## TiIrAu (C2/m)
r2SCAN results
mean density of states in a window of roughly ±0.4 eV centred on E_F: 0.555 states/eV per atom

## ordered WS1.5Te0.5 (Cm)
HSE06+D3(BJ) results
effective mass of electrons: 0.48 m_0

## Ti3Fe (Pm-3n)
HSE06 results
mean density of states in a window of roughly ±0.4 eV centred on E_F: 1.175 states/eV per atom

## Ag2CdGeS4 (I-4)
PBEsol results
direction-averaged hole mass m_h (harmonic mean): 0.491 m_0

## Ag2GaBO4(100) surface (I-4), thickness t = 9.7 Å
HSE03 results
calculated direct band gap: 2.213 eV

## YAl3O6 (yttrium aluminum oxide), (100) surface slab, roughly 10 angstroms thick, using the ordered phase's crystallographic axes, outermost aluminum atoms replaced by lutetium
HISS results
calculated bandgap: 1.86 eV

## Ag2GaAlO4 (silver gallium aluminum oxide) (I-4), Zn atom occupying a Ga lattice site (ZnGa), on 1 of 4 sublattice sites
r²SCAN+rVV10 results
calculated maximum gap around the Fermi energy: 0.751 eV
calculated highest occupied to lowest unoccupied eigenvalue gap: 0.000 eV

## ZrTi3N4 (I4/mmm), C substituting for N (next to 4 Ti and 2 Zr), 1 in 16
LDA results
mean density of states in a window of roughly ±0.4 eV centred on E_F: 0.411 states/eV per atom

## ThCr2Si2-type BaRu2As2(101) surface, thickness t = 3.9 Å
PBEsol results
VBM depth below vacuum: 4.29 eV

## Ca2HgBr6 (C2/m), sheet, 1 layer
r²SCAN+D3(BJ) results
EA: 4.67 eV

## intermetallic VMo4Ir5 (P4/mmm)
r²SCAN+SOC results
calculated bandgap: 0.00 eV

## Mn2Fe7Co (P1)
MACE-MPA-0 (machine-learned potential) results
V/N: 11.6 Å3/atom